Calculations on Fe_In at the In core of the 90° Shockley partial dislocation in indium monophosphide (space group #216) (Burgers vector 1/6⟨112⟩, line along ⟨110⟩, glide plane (111), core structure: glide set, with the double-period reconstruction, one defect per 16.7 Å of line) with HSE06 on r2SCAN geometries (remark: the same calculation in r2SCAN missed its lab check in Si) yield a defect–dislocation binding energy for q = 0, positive for attraction of 0.39 eV.

With DFT-r2SCAN, we obtain for the C vacancy at the perfect screw dislocation in SiC (space group F-43m) (Burgers vector 1/2⟨110⟩, line along ⟨110⟩, core structure: glide set, reconstructed with a double period, one defect per 12.3 Å of line) (remark: this method missed its lab check in Si; may include the metastable core's own relaxation) a defect–dislocation binding energy for q = +2, positive for attraction of 2.34 eV, a defect–dislocation binding energy for q = +1, positive for attraction of 2.96 eV and a defect–dislocation binding energy for q = 0, positive for attraction of 3.44 eV.

With r2SCAN on PBEsol geometries, we obtain for Ta-site Bi impurity at the mixed dislocation (b = 1/2⟨111⟩, character angle 71°) in elemental tantalum (space group #229) (Burgers vector 1/2⟨111⟩, line along ⟨111⟩, glide plane (110), one defect per 8.5 Å of line) (remark: this method missed its lab check) a defect–dislocation binding energy, positive for attraction of 0.31 eV.

With DFT-r2SCAN, we obtain for silicon on the gallium sublattice at the P-core 90° Shockley partial dislocation in gallium monophosphide (space group #216) (Burgers vector 1/6⟨112⟩, line along ⟨110⟩, glide plane (111), core structure: glide set, with the double-period reconstruction, one defect per 15.4 Å of line) (remark: this method missed its lab check in Si; includes the potential of a charged line, which depends on the cell) a binding energy to the dislocation (positive = attractive) for a mid-gap Fermi level, charge state -1 at the core and +1 in the bulk of 0.40 eV and a defect–dislocation binding energy for q = +1, positive for attraction of 0.05 eV.

With HSE06 on r2SCAN geometries, we obtain for S_Si at the 90° Shockley partial in elemental silicon (space group #227) (Burgers vector 1/6⟨112⟩, line along ⟨110⟩, glide plane (111), core structure: glide set, with the single-period reconstruction, one defect per 15.4 Å of line) (remark: the same calculation in r2SCAN missed its lab check; the clean core has a lower form, which was corrected for) a binding energy to the dislocation (positive = attractive) for a mid-gap Fermi level, charge state 0 at the core and +1 in the bulk of 1.46 eV, a defect–dislocation binding energy for q = +1, positive for attraction of 1.30 eV and a defect–dislocation binding energy for q = 0, positive for attraction of 1.81 eV.

With HSE06 on r2SCAN geometries, we obtain for P on N's site at the threading edge (a-type) dislocation in AlN (space group P63mc) (Burgers vector 1/3⟨11-20⟩, line along [0001], glide plane (1-100), core structure: 4 ring, one defect per 10.0 Å of line) (remark: the same calculation in r2SCAN missed its lab check in Si; the clean core has a lower form, which was corrected for; the core shifts or is rebuilt, so it depends on the defects' spacing) a defect–dislocation binding energy for q = 0, positive for attraction of 3.82 eV.

With dielectric-dependent r2SCAN hybrid on r2SCAN geometries, we obtain for aluminum on the gallium sublattice at the As-core 90° Shockley partial dislocation in gallium monoarsenide (space group #216) (Burgers vector 1/6⟨112⟩, line along ⟨110⟩, glide plane (111), core structure: glide set, with the double-period reconstruction, one defect per 16.0 Å of line) (remark: the same calculation in r2SCAN missed its lab check in Si; only the best place tried, as it's hardly bound or is repelled) a defect–dislocation binding energy for q = 0, positive for attraction of 0.02 eV.

With DFT-r2SCAN, we obtain for O interstitial at a perfect basal screw dislocation in gallium mononitride (space group #186) (Burgers vector 1/3⟨11-20⟩, line along ⟨11-20⟩, core structure: shuffle set, in the middle of a six-membered ring, one defect per 12.7 Å of line) (remark: this method missed its lab check in Si; the core shifts or is rebuilt, so it depends on the defects' spacing) a defect–dislocation binding energy for q = 0, positive for attraction of 3.78 eV and a defect–dislocation binding energy for q = +1, positive for attraction of 3.66 eV.

With DFT-PBEsol, we obtain for Sn substituting for Ti at an ⟨a⟩-type edge dislocation on the prismatic plane in titanium (space group #194) (Burgers vector 1/3⟨11-20⟩, line along [0001], glide plane (1-100), one defect per 9.2 Å of line) (remark: the same calculation in r2SCAN missed its lab check in other metals) a defect–dislocation binding energy, positive for attraction of 0.34 eV.

With HSE06 on r2SCAN geometries, we obtain for Al_C at the 90° Shockley partial in carbon (space group #227) (Burgers vector 1/6⟨112⟩, line along ⟨110⟩, glide plane (111), core structure: glide set, with the double-period reconstruction, one defect per 10.1 Å of line) (remark: the same calculation in r2SCAN missed its lab check in Si) a defect–dislocation binding energy for q = -1, positive for attraction of 3.51 eV and a defect–dislocation binding energy for q = 0, positive for attraction of 3.62 eV.

With DFT-PBEsol, we obtain for iridium replacing niobium at the pure screw (1/2)⟨111⟩ dislocation in columbium (space group #229) (Burgers vector 1/2⟨111⟩, line along ⟨111⟩, one defect per 8.5 Å of line) (remark: the same calculation in r2SCAN missed its lab check in other metals; only the best place tried, as it's hardly bound or is repelled) a defect–dislocation binding energy, positive for attraction of -0.09 eV.

Calculations on a single Pt vacancy at the (1/2)a⟨110⟩ dislocation of 60° character in platinum (space group #225) (Burgers vector 1/2⟨110⟩, line along ⟨110⟩, glide plane (111), one defect per 8.3 Å of line) with DFT-PBEsol (remark: the same calculation in r2SCAN missed its lab check in other metals) yield a defect–dislocation binding energy, positive for attraction of 0.11 eV.

With DFT-r2SCAN, we obtain for V_Se at the Zn core of the 30° Shockley partial dislocation in zinc monoselenide (space group #216) (Burgers vector 1/6⟨112⟩, line along ⟨110⟩, glide plane (111), core structure: glide set, unreconstructed, one defect per 16.0 Å of line) (remark: this method missed its lab check in Si) a binding energy to the dislocation (positive = attractive) for a mid-gap Fermi level, charge state 0 at the core and +2 in the bulk of 0.64 eV, a defect–dislocation binding energy for q = +2, positive for attraction of -0.43 eV and a defect–dislocation binding energy for q = 0, positive for attraction of 0.85 eV.

With HSE06 on r2SCAN geometries, we obtain for Hf on Ge's site at the 90° Shockley partial in Ge (space group Fd-3m) (Burgers vector 1/6⟨112⟩, line along ⟨110⟩, glide plane (111), core structure: glide set, with the double-period reconstruction, one defect per 16.1 Å of line) (remark: the same calculation in r2SCAN missed its lab check in Si; an electronic state is unsure) a defect–dislocation binding energy for q = 0, positive for attraction of 1.36 eV.

With HSE06 on r2SCAN geometries, we obtain for interstitial H at the Sb core of the 30° Shockley partial in GaSb (space group F-43m) (Burgers vector 1/6⟨112⟩, line along ⟨110⟩, glide plane (111), core structure: glide set, with its core atoms paired along the line, one defect per 17.3 Å of line) (remark: the same calculation in r2SCAN missed its lab check in Si; includes the potential of a charged line, which depends on the cell; an electronic state is unsure) a binding energy to the dislocation (positive = attractive) for a mid-gap Fermi level, charge state -1 at the core and +1 in the bulk of 0.94 eV and a defect–dislocation binding energy for q = -1, positive for attraction of 1.15 eV.

With DFT-r2SCAN, we obtain for the Al vacancy at the As core of the 90° Shockley partial in AlAs (space group F-43m) (Burgers vector 1/6⟨112⟩, line along ⟨110⟩, glide plane (111), core structure: glide set, with the double-period reconstruction, one defect per 16.1 Å of line) (remark: this method missed its lab check in Si; includes the potential of a charged line, which depends on the cell) a binding energy to the dislocation (positive = attractive) for a mid-gap Fermi level, charge state -3 at the core and -2 in the bulk of 1.96 eV and a defect–dislocation binding energy for q = -3, positive for attraction of 2.25 eV.

Calculations on gold on the boron sublattice at the As-core 90° Shockley partial dislocation in boron monoarsenide (space group #216) (Burgers vector 1/6⟨112⟩, line along ⟨110⟩, glide plane (111), core structure: glide set, with the double-period reconstruction, one defect per 13.5 Å of line) with DFT-r2SCAN (remark: this method missed its lab check in Si; the core shifts or is rebuilt, so it depends on the defects' spacing; includes the potential of a charged line, which depends on the cell) yield a binding energy to the dislocation (positive = attractive) at a Fermi level 0.11 eV above the VBM of 2.60 eV and a binding energy to the dislocation (positive = attractive) at a Fermi level 0.54 eV above the VBM of 3.45 eV.